Simulation summary

According to HSE06 ΔSCF on r2SCAN+rVV10 geometries, a Si atom (in Cl5Si2; bonded to 3 Cl and Si) of reacted Si2Cl6 (split into Cl5Si2 (on As) and Cl (on Ga)) on bare In0.5Ga0.5As (110) substrate (surface coverage 0.69 nm⁻²) (remark: its lab check passed, but had no case like this; the alloy is an ordered stand-in; other products may be lower) has a binding energy E_b of the silicon 2p3/2 level with respect to the vacuum level of the surface without adsorbates (calibrated to one measured line) of 107.94 eV.
At the r2SCAN ΔSCF on r2SCAN+rVV10 geometries level, a Si atom (in C5H13O2Si; bonded to 2 O and C, and to W of the surface) of reacted Si(nPr)(OMe)3 (split into C5H13O2Si (on W) and CH3O (on W)) on clean W(110) surface (surface coverage 0.67 nm⁻²) (remark: its lab check passed, but had no case like this; other products may be lower) shows a Si 2p3/2 binding energy (referenced to the Fermi level, calibrated to one measured line) of 100.81 eV.
According to PBEsol ΔSCF on r2SCAN+rVV10 geometries, a Si atom (in SiH3; bonded to 3 H, and to Si of the surface) of the adsorbed product of the step Si-H* + SiH3(NiPr2) → Si-SiH3* + HNiPr2 on Si0.5Ge0.5(100)-(2×1), with one H on each dimer atom (coverage 0.82 per nm²) (remark: its lab check passed, but had no case like this; one random arrangement of the alloy; the product may have lower forms) has a binding energy E_b of the silicon 2p3/2 level with respect to the vacuum level of the surface without adsorbates (calibrated to one measured line) of 104.74 eV and a XPS chemical shift of Si 2p3/2 from the substrate component of 0.66 eV.
At the r2SCAN ΔSCF on r2SCAN+rVV10 geometries level, a Si atom (in C4H13N2Si; bonded to H and 2 N, and to O of the surface) of the adsorbed product of the step O-H* + SiH(NMe2)3 → O-SiH(NMe2)2* + HNMe2 on Ge(100)-2×1 surface saturated with H–Ge–Ge–OH dimers, all oriented the same way within a row (surface coverage 0.78 nm⁻²) (remark: its lab check passed, but had no case like this; the product may have lower forms) shows a binding energy E_b of the silicon 2p3/2 level with respect to the vacuum level of the surface without adsorbates (calibrated to one measured line) of 105.74 eV.
At the HSE06 ΔSCF on r2SCAN+rVV10 geometries level, a surface Si atom (bonded to O and 2 N, and to C of the adsorbate; 2.0 Å below the adsorbate-free surface's top heavy atom) beside reacted CF2 (inserted into a surface Si-N bond) on amorphous Si2N2O with 1.7 NH2, 3.4 OH and 3.4 NH per nm² (coverage 0.85 per nm²) (remark: its lab check passed, but had no case like this; one small patch, and a learned potential made the glass; the surface is metastable, as it has a lower form; other products may be lower) shows a binding energy E_b of the silicon 2p3/2 level with respect to the vacuum level of the surface without adsorbates (calibrated to one measured line) of 106.72 eV and a XPS chemical shift of Si 2p3/2 from the substrate component of 0.02 eV.
At the HSE06 ΔSCF on r2SCAN+rVV10 geometries level, a Si atom (bonded to 4 F, and to O of the surface) of intact adsorbed SiF4 on hydroxylated monoclinic HfO2(001), with 7.6 bridging OH per nm² (coverage 0.95 per nm²) (remark: its lab check passed, but had no case like this) shows a binding energy E_b of the silicon 2p3/2 level with respect to the vacuum level of the surface without adsorbates (calibrated to one measured line) of 108.84 eV.
At the RPBE ΔSCF on r2SCAN+rVV10 geometries level, a Si atom (bonded to 4 I, and to Si of the surface) of intact adsorbed SiI4 on clean Si-Co-Si trilayer-terminated CoSi2(111) (surface coverage 0.91 nm⁻²) (remark: its lab check passed, but had no case like this; at best metastable, as a reacted form is lower) shows a Si 2p3/2 binding energy (referenced to the Fermi level, calibrated to one measured line) of 100.83 eV and a XPS chemical shift of Si 2p3/2 from the substrate component of 1.33 eV.
According to RPBE ΔSCF on r2SCAN+rVV10 geometries, a Si atom (in C4H11NSi; bonded to H and N, and to O and Ir of the surface) of reacted SiH3(NEt2) (split into C4H11NSi (on Ir and O), OH (with O from the slab, with no bond to the surface) and H (on Ir)) on Ir(111)-(2×2)-O (θ = 1/4, fcc sites) (surface coverage 0.98 nm⁻²) (remark: its lab check passed, but had no case like this; other products may be lower) has a Si 2p3/2 binding energy (referenced to the Fermi level, calibrated to one measured line) of 100.20 eV.
According to HSE06 ΔSCF on r2SCAN+rVV10 geometries, a Si atom (bonded to 2 H and I, and to O of the surface) of intact adsorbed SiH2I2 on bare m-ZrO2(-111) surface (surface coverage 0.75 nm⁻²) (remark: its lab check passed, but had no case like this; partly dissociated, with a bond stretched by over 18%; at best metastable, as a reacted form is lower) has a binding energy E_b of the silicon 2p3/2 level with respect to the vacuum level of the surface without adsorbates (calibrated to one measured line) of 106.86 eV.
At the PBEsol ΔSCF on r2SCAN+rVV10 geometries level, a surface Si atom (bonded to F and 3 Si, and to N of the adsorbate; 1.2 Å below the adsorbate-free surface's top heavy atom) beside intact adsorbed Zr(NMe2)4 on (2×1)-reconstructed Si(100) surface with each dimer atom capped by one F (surface coverage 0.85 nm⁻²) (remark: its lab check passed, but had no case like this; at best metastable, as a reacted form is lower) shows a binding energy E_b of the silicon 2p3/2 level with respect to the vacuum level of the surface without adsorbates (calibrated to one measured line) of 106.65 eV and a XPS chemical shift of Si 2p3/2 from the substrate component of 1.02 eV.
At the r2SCAN ΔSCF on r2SCAN+rVV10 geometries level, a Si atom (in C3H9Si; bonded to 3 C, and to O of the surface) of reacted SiMe3Cl (split into C3H9Si (on O) and Cl (on La)) on bare hexagonal La2O3(0001) (coverage 0.83 per nm²) (remark: its lab check passed, but had no case like this; other products may be lower; a little less sure, as it converged slowly) shows a binding energy E_b of the silicon 2p3/2 level with respect to the vacuum level of the surface without adsorbates (calibrated to one measured line) of 105.50 eV.
According to RPBE ΔSCF on r2SCAN+rVV10 geometries, a surface Si atom (bonded to 4 Ni and Si, and to O of the adsorbate; level with the adsorbate-free surface's top heavy atom) beside intact adsorbed AlMe2(OiPr) on bare NiSi(010), in the setting Pnma, whose b is the shortest axis (coverage 0.44 per nm²) (remark: its lab check passed, but had no case like this; the thin slab distorts; the surface is metastable, as it has a lower form; at best metastable, as a reacted form is lower) has a Si 2p3/2 binding energy (referenced to the Fermi level, calibrated to one measured line) of 100.16 eV and a XPS chemical shift of Si 2p3/2 from the substrate component of 0.49 eV.
At the HSE06 ΔSCF on r2SCAN+rVV10 geometries level, a Si atom (in Cl2HSi; bonded to H and 2 Cl, and to O of the surface) of reacted SiHCl3 (split into Cl2HSi (on O) and Cl (on Al)) on am-Al2O3 with a surface F concentration of 7.2 at./nm² (surface coverage 0.90 nm⁻²) (remark: its lab check passed, but had no case like this; one small patch, and a learned potential made the glass; the surface is metastable, as it has a lower form; other products may be lower) shows a binding energy E_b of the silicon 2p3/2 level with respect to the vacuum level of the surface without adsorbates (calibrated to one measured line) of 109.16 eV.
According to r2SCAN ΔSCF on r2SCAN+rVV10 geometries, a Si atom (bonded to 2 H and 2 N, and to 3 Ru of the surface) of intact adsorbed SiH2(NEt2)2 on 1 ML H(fcc)/Ru(0001) (surface coverage 0.63 nm⁻²) (remark: its lab check passed, but had no case like this; at best metastable, as a reacted form is lower) has a Si 2p3/2 binding energy (referenced to the Fermi level, calibrated to one measured line) of 100.62 eV.
According to HSE06 ΔSCF on r2SCAN+rVV10 geometries, a surface Si atom (bonded to 3 N, and to N of the adsorbate; 0.3 Å below the adsorbate-free surface's top heavy atom; one of 2 alike) beside intact adsorbed SiMe2(NMe2)2 on clean β-Si3N4(0001) slab (surface coverage 0.67 nm⁻²) (remark: its lab check passed, but had no case like this; the surface is metastable, as it has a lower form; at best metastable, as a reacted form is lower) has a binding energy E_b of the silicon 2p3/2 level with respect to the vacuum level of the surface without adsorbates (calibrated to one measured line) of 106.94 eV and a XPS chemical shift of Si 2p3/2 from the substrate component of 0.13 eV.
According to RPBE ΔSCF on r2SCAN+rVV10 geometries, a Si atom (bonded to 3 C and Cl) of intact adsorbed SiMe3Cl on clean Ta(110) surface (surface coverage 0.81 nm⁻²) (remark: its lab check passed, but had no case like this; at best metastable, as a reacted form is lower; a charge-transfer final state, so the main line may lie higher) has a Si 2p3/2 binding energy (referenced to the Fermi level, calibrated to one measured line) of 101.14 eV.